Simulation summary

crystal  space group  case  experimental value  method  remark  result
BaLa5S8  I-4, tetragonal  neutral Ba_La (site 1 of 2), supercell size: 28 atoms  -  MS1  -  density of states N(E) averaged over approximately E_F ± 0.4 eV 0.536 states/eV per atom
Cs2GeBr6  Fm-3m, cubic  -  -  HSE03  -  computed bandgap 1.9 eV
ε-tantalum nitride(10-10) surface  P-62m, hexagonal  16.5 Å slab  TaN (phase not stated): work function 4.3 eV (film, approximate, gate metal)  WC  -  work function Φ 4.5 eV
HfCoSi  P4/nmm  (100) surface, 7.4 Å film  -  r2SCAN meta-GGA  -  density of states N(E) averaged over approximately E_F ± 0.2 eV 0.637 states/eV per atom
WMoVSe6  -  neutral Vac_Se (next to 1 V and 2 W) in a sheet, 27-atom cell, μ_i = μ_i(pure element)  -  DFT (PBEsol)  -  E_f 2.9 eV
Mg5YPt  Cmcm, orthorhombic  Zn_Pt, 1 out of 6  -  HSEsol  -  density of states N(E) averaged over approximately E_F ± 0.4 eV 0.411 states/eV per atom
CoNiCu2  P3m1, trigonal  neutral V_Ni, supercell size: 36 atoms  -  DFT (PBEsol)  -  density of states N(E) averaged over approximately E_F ± 0.4 eV 0.868 states/eV per atom; spin polarization around the Fermi energy -55.97 %; highest spin moment of any atom 1.725 Bohr magnetons
ordered TaW0.5Mo0.5  Fm-3m, cubic  -  -  r2SCAN meta-GGA  -  density of states N(E) averaged over approximately E_F ± 0.4 eV 0.733 states/eV per atom
γ-indium monoselenide  -  Pt_In (site 2 of 2), 1 out of 14  -  HSE06 hybrid DFT  -  computed energy separation between the highest filled and lowest empty states 0.647 eV; net magnetic moment of the simulation cell (spin only) 1 Bohr magnetons; highest spin moment of any atom 0.465 Bohr magnetons
Hf3Ir2RhAl3(10-10) surface  P-62m, hexagonal  18.6 Å slab  -  r2SCAN meta-GGA  -  density of states N(E) averaged over approximately E_F ± 0.2 eV 0.576 states/eV per atom
B5P2As2Sb  R3m, rhombohedral  Si_As (site 2 of 2), 1 out of 6  -  WC  doubtful: it includes the strain energy of another functional's geometry  substitution energy 0.5 eV
IrIn2  Fm-3m  -  -  HSE06 hybrid DFT  -  density of states N(E) averaged over approximately E_F ± 0.4 eV 0.379 states/eV per atom
BaIn2Te4(101) surface  P4/nbm, tetragonal  13.6 Å slab  -  HSE12  -  computed smallest direct gap 2.085 eV
Mg2Cd5STe6  Cm, monoclinic  Se_Te (site 5 of 6), 1 out of 12  -  r2SCAN meta-GGA  -  cell length a 32.35 angstrom; b-axis length 4.530 angstrom; lattice parameter c 6.364 angstrom; mean distance between the dopant and its 4 nearest neighbours 2.665 angstrom; relative variation of the volume per atom -1.503 %
PrBi2O4Br  P4/mmm, tetragonal  neutral O_i, supercell size: 32 atoms  -  DFT (PBEsol)  doubtful  net magnetic moment of the simulation cell (spin only) 6.349 Bohr magnetons
Hf4C2SiGe  P-6m2  -  -  MACE-MPA-0 (machine-learned potential)  -  incompressibility 168 GPa
FeCo4Pd3Pt3Cu  Pm, monoclinic  -  -  HSE06 hybrid DFT  doubtful: the cell isn't fully relaxed  computed bandgap 0.0 eV
Ca3Bi2Sb  P63/mcm, hexagonal  -  -  DFT (PBEsol)  -  formation energy -0.8 eV atom⁻¹
Ba2SrSn2Sb4  C2/m, monoclinic  Ge_Sb (7-fold site), 1 out of 16  -  HSE06 hybrid DFT  -  substitution energy 0.4 eV
V3Co7  C2/m, monoclinic  Cr_V (next to 12 Co), 1 out of 9  -  r2SCAN meta-GGA  -  density of states N(E) averaged over approximately E_F ± 0.4 eV 0.946 states/eV per atom
BaCoSi2  Pmmn  (100) surface, 3.9 Å film  -  DFT-LDA  -  density of states N(E) averaged over approximately E_F ± 0.2 eV 0.795 states/eV per atom
K2Na2Zn3CdBi2Sb2  Cm, monoclinic  -  -  PET-OMat-S (machine-learned potential)  -  formation energy -0.3 eV atom⁻¹
MgTe  Pmmn  (010) surface, 21.0 Å film  -  LAK  -  electron affinity χ 2.9 eV
Hf4Zn2In5  P2/m, monoclinic  -  -  r2SCAN+SOC  -  density of states N(E) averaged over approximately E_F ± 0.4 eV 0.359 states/eV per atom
Ta2V3W  R-3m, rhombohedral  neutral antisite vanadium on the tungsten sublattice, 24-atom cell, μ_i = μ_i(pure element)  -  DFT (PBEsol)  -  E_f 0.2 eV
coesite (silica)  -  Zn_Si (site 1 of 2), 1 out of 8  -  MACE-MPA-0 (machine-learned potential)  -  substitution energy 8.7 eV
SrV3O8  C2/m  (100) surface, 12.9 Å film  -  r2SCAN meta-GGA  -  highest spin moment of any atom 0.773 Bohr magnetons
spinel magnesium scandium selenide  Fd-3m, cubic  -  -  rev-vdW-DF2  -  direction-averaged hole mass m_h (harmonic mean) 0.410 m₀
HfPd2Au  P4/mmm  -  -  MACE-MPA-0 (machine-learned potential)  -  shear modulus (VRH average) 54.14 GPa; modulus of elasticity (Hill average) 146.3 GPa; single-crystal elastic constant C11 199.4 GPa; single-crystal elastic constant C12 168.7 GPa; single-crystal elastic constant C13 118.3 GPa; single-crystal elastic constant C33 268.5 GPa
Ca2VO4  Pbam, orthorhombic  -  -  HSE06 hybrid DFT  -  computed bandgap 3.2 eV
Ti2NbIn(110) surface  Fm-3m, cubic  9.2 Å slab  -  PET-OMAD-S (machine-learned potential)  -  E_surf 1.7 J/m2
Ca2MgPt4Ge3  C222, orthorhombic  Cu_Pt (site 2 of 3), 1 out of 12  -  PET-OMat-S (machine-learned potential)  doubtful  substitution energy 0.9 eV